| crystal | space group | case | functional | result |
|---|---|---|---|---|
| KSi<sub>2</sub>H | P3m1, no. 156 | - | r2SCAN+rVV10 | magnetization M 0.00 μ_B/atom |
| RhGaO<sub>3</sub> | R-3, no. 148 | ion: Cu, by: interstitial | the learned potential PET-MAD (on structures that it relaxed and DFT didn't) | ML-potential diffusion barrier for interstitial Cu 1.98 eV; E<sub>m</sub> (Cu_i, 3D, MLIP) 1.98 eV |
| Pd3ThSe4 | P42/mmc | - | r2SCAN+rVV10 | volume 21.5 Å3/atom |
| Pt<sub>3</sub>Na | Pm-3m, no. 221 | - | DFT (PBE) | mass density 15.94 g/cm³; atomization energy per atom 4.51 eV/atom; total DOS at the Fermi energy 0.68 per eV per atom |